Calculated properties

amorphous SiO2 with 4.1 Si-CH3 per nm², C atom (in a molecule with no bond to the surface; bonded to 3 H and N; one of 6 alike) of intact adsorbed HfCp(NMe2)3, coverage 0.69 per nm² | r²SCAN ΔSCF on r²SCAN+rVV10 geometries (remark: not checked against measurements; one small patch, and a learned potential made the glass) | C 1s CLS (reference: C bonded to 3 H and 1 N in CpHf(NMe2)3 gas) -0.86 eV | C 1s BE shift (initial-state only, vs. C bound to 3 H and N in CpHf(NMe2)3 gas) -0.12 eV